Crystal	System	Method	Remark	Result
α-cristobalite SiO2(101) with mixed OSiMe3/OH termination (2.4 and 2.4 nm⁻², respectively)	etch step (*O)Si(CH3)3 + HF(g) + HF(g) → *OH + HF(g) + SiF(CH3)3(g) (HF breaking the last Si-O back bond, with a second HF as the proton's relay), periodic surface cell, 1.63 nm² in area	r2SCAN+rVV10	-	ZPE(TS) − ZPE(adsorbed state) -0.02 eV; ZPE correction to the transition-state energy (vs. separated reactants) 0.15 eV; zero-point energy correction to the co-adsorption energy of the reactant pair before reaction 0.17 eV; zero-point energy correction to the reaction energy, from separated reactants to separated products 0.03 eV
Si(001)-(2×1) with no spectator adsorbates around the reaction site	reaction SiCl2* → SiCl* + Cl* (decomposition of an adsorbed fragment; the group's Cl moves to a surface Si atom that is bonded to its site) bridging neighbouring atoms of two dimers in one row (Si and Si), slab model with a 2.36 nm² lateral cell	r2SCAN+rVV10	the saddle covers only part of the step	zero-point vibrational energy correction to the barrier height -0.02 eV
Cl-covered Si(001)-2×1, strained by +1.5% in its plane	reaction Ge (second layer) + Si (top layer) → Ge (top layer) + Si (second layer) (direct exchange between the top two layers; the two bonded atoms swap places directly, with no adatom or vacancy to help), 2.44 nm² cell	r2SCAN+rVV10	-	zero-point vibrational energy correction to the barrier height -0.05 eV; change in the calculated reaction energy on including ZPE 0.00 eV